Calculated properties

compound, symmetry, theory, result
lutetium silver fluoride LuAgF4, P4/nbm, HSE06, calculated band gap 4.64 eV
intermetallic Ni2Ga, P63/mmc, PBE, cell volume per atom 11.9 Å³ per atom
barium cadmium antimonide BaCd2Sb2, P-3m1, r2SCAN+rVV10, cell volume per atom 32.1 Å³ per atom
barium uranium oxide Ba3UO6, R-3, PBE, cell volume per atom 20.5 Å³ per atom